Calculated properties

According to r2SCAN+rVV10, a free-standing Hf0.5Zr0.5O2 slab (parent phase: non-polar orthorhombic Pbcn, orientation: (011), cation layers: 7) (indexed on a 4.9 × 5.7 × 5.2 Å cell, Hf and Zr in alternate planes, bare) (remark: not checked against measurements) has a γ_surf (mean of both faces) of 1.93 J m⁻², an energy with respect to the bulk monoclinic (P21/c) phase of 790.3 meV per cation, a polymorph energy of the bulk from which the slab was cut, measured from the monoclinic (P21/c) bulk of 131.9 meV per cation and an absolute vacuum-level difference between the two surfaces of 0.25 eV.

According to rev-vdW-DF2, the (0 1 1) surface of ZrSi2 (#63) (outer planes as cut: Si2/Zr/Si/Si at depths of 0.0/0.5/0.7/1.1 Å, axes: 3.7 × 14.8 × 3.7 Å) (remark: not checked against measurements; the surface reconstructs far from this termination) has a γ_surf (at mid-range chemical potentials) of 1.73 J m⁻², a γ_surf (Si-poor limit) of 1.75 J m⁻² and a γ_surf (Si-rich limit) of 1.72 J m⁻².

According to one-shot HSE06 on r2SCAN+rVV10 orbitals and geometries, an unsupported (0001) slab of corundum-type α-Ga2O3 (space group R-3c) containing 6 cation layers (indexed on a 5.0 × 5.0 × 13.4 Å cell, with 1 H2O taken up on each face per 22 Å² cell) (remark: the same calculation in r2SCAN+rVV10 missed its lab check) has a γ_surf (mean of both faces, relative to the crystal and free H2O at 0 K) of 0.25 J m⁻² and an adsorption energy per H2O relative to the bare film (negative if favorable) of -1.091 eV.

At the one-shot HSE06 on r2SCAN+rVV10 orbitals and geometries level, a free-standing HfO2 slab (parent phase: non-polar orthorhombic Pbcn, orientation: (100), cation layers: 6) (indexed on a 4.9 × 5.7 × 5.2 Å cell, at +1.5% biaxial strain, bare) (remark: not checked against measurements) shows a γ_surf (mean of both faces, relative to the equally strained crystal) of 1.81 J m⁻², a total energy minus that of the strain-free bulk P21/c structure of 646.8 meV per cation and an energy of the corresponding bulk at the same strain with respect to unstrained monoclinic (P21/c) bulk of 71.6 meV per cation.

At the r2SCAN+rVV10 level, a (210)-cut slab of B1-MgO (Fm-3m) with 16 cationic layers and vacuum on both sides (2×1 cell, with 2 H2O taken up on each face per 39 Å² cell) (remark: this method missed its lab check) shows a γ_surf (mean of both faces, relative to the crystal and free H2O at 0 K) of 0.34 J m⁻² and an adsorption energy per H2O relative to the bare film (negative if favorable) of -2.110 eV.

According to HSE06 on r2SCAN+rVV10 geometries, a wurtzite AlN (0001) slab model (space group P63mc, 3 cation layers, no substrate) (2×2 cell, with 3 × (F⁻ added on the positive face and H⁺ added on the negative face) per 33 Å² cell) (remark: not checked against measurements) has a γ_surf (mean of both faces, relative to the crystal and free HF at 0 K) of -0.07 J m⁻² and a total energy minus the energies of bulk wurtzite (B4, P63mc) and isolated HF at 0 K of -24.3 meV per cation.

According to HSE06 on r2SCAN+rVV10 geometries, a vacuum-separated ZrO2 (001) slab containing 8 cation layers and constructed from the monoclinic structure (space group P21/c) (bare) (remark: not checked against measurements) has a γ_surf (mean of both faces) of 1.48 J m⁻², an energy with respect to the bulk monoclinic (P21/c) phase of 309.9 meV per cation and an absolute vacuum-level difference between the two surfaces of 0.00 eV.

At the LDA on r2SCAN+rVV10 geometries level, a freestanding anatase (I41/amd) TiO2 (101) slab with 4 cation layers (2×1 cell, with 2 × (O replaced by 2 F) on each face per 39 Å² cell) (remark: not checked against measurements) shows a γ_surf (mean of both faces, relative to the crystal and free HF and H2O at 0 K) of -0.51 J m⁻², a surface reaction energy for HF on the bare film, per O swapped for 2 F with H2O eliminated (negative if downhill) of -1.554 eV and an absolute vacuum-level difference between the two surfaces of 0.00 eV.

According to RPBE//rev-vdW-DF2, the (01-11) surface of Ni2Al3 (#164) (outer planes as cut: Al/Ni/Al/Al at depths of 0.0/0.5/0.9/1.9 Å, axes: 4.0 × 4.0 × 4.9 Å) (remark: not checked against measurements) has a γ_surf (at mid-range chemical potentials) of 1.95 J m⁻².

At the r2SCAN+rVV10 level, a wurtzite GaN (10-10) slab model (space group P63mc, 6 cation layers, no substrate) (2×1 cell, with 2 H2O taken up on each face per 33 Å² cell) (remark: this method missed its lab check) shows a γ_surf (mean of both faces, relative to the crystal and free H2O at 0 K) of -0.43 J m⁻² and an adsorption energy per H2O relative to the bare film (negative if favorable) of -2.601 eV.

At the r2SCAN+rVV10 level, a free-standing (11-20) film of 6 cation layers cut from wurtzite (P63mc) ZnO (bare) (remark: not checked against measurements) shows a γ_surf (mean of both faces) of 1.35 J m⁻², an excess energy over wurtzite bulk (P63mc) of 408.0 meV per cation and an absolute vacuum-level difference between the two surfaces of 0.01 eV.

According to PBEsol on r2SCAN+rVV10 geometries, a free-standing θ-Al2O3(001) slab (C2/m) with 6 cation layers (indexed on a 11.8 × 2.9 × 5.6 Å cell, 2×1 cell, with 1 H2O taken up on each face per 34 Å² cell) (remark: the same calculation in r2SCAN+rVV10 missed its lab check) has a γ_surf (mean of both faces, relative to the crystal and free H2O at 0 K) of 0.69 J m⁻² and an adsorption energy per H2O relative to the bare film (negative if favorable) of -3.541 eV.